Relaxed structures from a DFT study of the reaction O-H* + ZrCl4 → O-ZrCl3* + HCl (first ligand exchange) on hydroxylated hexagonal La2O3(0001), with 10.0 OH per nm²

They can include metastable forms and reference structures, such as a clean host or a free molecule. Learned potentials proposed many of the starting structures, and made any amorphous part.

A slab (Cl3H11La36O60Zr), relaxed in r2SCAN+rVV10 with the first 45 atoms held:
111
Lattice="11.7859 0 0 -5.893 10.2069 0 0 0 27.5" pbc="T T F"
O 1.963 1.134 6
O 5.892 1.134 6
O 9.82 1.134 6
O -0.001 4.536 6
O 3.927 4.536 6
O 7.856 4.536 6
O -1.966 7.938 6
O 1.963 7.938 6
O 5.892 7.938 6
La -0.001 2.267 6.603
La 3.928 2.267 6.603
La 7.856 2.267 6.603
La -1.965 5.67 6.603
La 1.963 5.67 6.603
La 5.892 5.67 6.603
La -3.93 9.072 6.603
La -0.001 9.072 6.603
La 3.928 9.072 6.603
O 3.926 0 8.106
O 7.855 0 8.106
O 11.784 0 8.106
O 1.962 3.402 8.106
O 5.891 3.402 8.106
O 9.82 3.402 8.106
O -0.002 6.805 8.106
O 3.926 6.805 8.106
O 7.855 6.805 8.106
La 1.96 1.131 9.585
La 5.888 1.131 9.585
La 9.817 1.131 9.585
La -0.005 4.533 9.585
La 3.924 4.533 9.585
La 7.853 4.533 9.585
La -1.969 7.936 9.585
La 1.96 7.936 9.585
La 5.888 7.936 9.585
O -0.004 2.265 10.241
O 3.924 2.265 10.241
O 7.853 2.265 10.241
O -1.968 5.668 10.241
O 1.96 5.668 10.241
O 5.889 5.668 10.241
O -3.933 9.07 10.241
O -0.004 9.07 10.241
O 3.924 9.07 10.241
O 5.893 1.049 12.029
O 1.895 1.178 12.034
O 9.881 1.177 12.031
O 5.884 7.926 11.95
O 3.986 4.574 12.085
O 7.793 4.569 12.09
O -1.944 7.892 12.142
O 1.925 7.885 12.129
O 0.003 4.563 12.302
La 3.916 2.228 12.682
La 7.868 2.228 12.679
La 5.891 5.783 12.749
La -4.009 9.106 12.736
La -0.005 9.059 12.653
La 3.982 9.1 12.741
La -0.004 2.228 12.797
La -2.063 5.632 12.758
La 2.066 5.638 12.77
O 5.895 2.809 14.186
O 5.848 9.875 14.196
O 9.26 3.224 14.345
O -4.069 7.23 14.282
O 4.03 7.224 14.306
O 3.631 0.192 14.4
O 8.167 0.189 14.417
O 2.583 3.23 14.375
H 5.891 3.674 14.673
O 0.023 8.622 14.975
O -1.703 5.833 15.148
O 1.705 5.827 15.175
O 0.036 2.347 15.314
O 5.895 5.196 15.261
La 5.889 0.784 15.683
La 2.095 1.38 15.848
La 9.765 1.362 15.78
La 5.885 7.806 15.785
La -2.145 8.025 15.79
La 2.119 8.003 15.845
La 3.72 4.638 15.932
La 8.079 4.633 15.905
La -0.006 4.565 16.069
O 7.531 2.335 16.72
O 4.288 2.35 16.765
O -4.257 9.41 16.805
O 4.168 9.422 16.887
O 3.888 6.648 17.245
O 7.901 6.642 17.197
O -1.336 9.701 17.313
O -1.828 3.571 17.354
O 1.831 3.612 17.384
O 1.326 9.798 17.45
O 0.014 7.187 17.481
H 4.378 2.141 17.707
H 7.415 2.22 17.673
H -3.975 9.221 17.709
H 4.145 9.088 17.792
H 2.087 10.012 17.999
H -3.683 6.821 18.126
H 0.366 6.656 18.211
H 3.666 6.797 18.174
H -2.005 3.489 18.296
H 2.029 3.51 18.319
Zr -0.259 9.027 18.731
Cl 1.861 7.938 19.783
Cl 5.77 1.015 19.869
Cl -2.12 7.873 19.876
